Hf2Ni9Zr (10-10) (P63/mmc, #194), treated as non-magnetic by r²SCAN -> surface energy 2.34 J/m2
Si3O4N2H2 (I-42m) by a learned potential, on a structure that the potential relaxed and DFT didn't -> mean atomic volume of the structure optimised with a machine-learned potential and not with DFT 14.64 A^3/atom, energy of formation ΔEf from a machine-learned interatomic potential at the geometry optimized with that potential rather than DFT -2.062 eV atom⁻¹, energy relative to competing phases from a machine-learning potential, on a geometry optimized with the potential but not with DFT 22 meV per atom
Al2AuMnRh (I4mm, #107) by r²SCAN -> formation energy per atom -0.61 eV atom⁻¹
Cs4CuGaPo4 (I222, #23) by r2SCAN+rVV10 -> average volume per atom 44.4 A^3/atom
Cm6NiSb2 (Immm), (100) surface by r²SCAN -> surface energy 0.68 J/m2
N2Sc4Zr (P21/m, #11) by r²SCAN -> formation energy per atom -1.24 eV atom⁻¹
rutile-type IrO2 by r²SCAN -> theoretical density 11.70 g/cm³, energy of cohesion 5.22 eV atom⁻¹, density of states at the Fermi energy 0.469 per eV per atom; vs experiment: density 11.7 g/cm³ (tetragonal, 298 K), cohesive energy 4.6736 eV per atom (tetragonal, 0 K)
Mn2N5Ti3 (I4/mmm, #139) by r²SCAN -> formation energy per atom -1.39 eV atom⁻¹